Simulation summary

ωB97M-V/SMD//B3LYP-D4 with no outer waters run on [Pt(NH3)2(H2O)2]²⁺ dissolved in water, S = 0 state in square-planar geometry finished: Wiberg bond order from Pt to ammonia = 0.52, Wiberg bond order from Pt to water = 0.30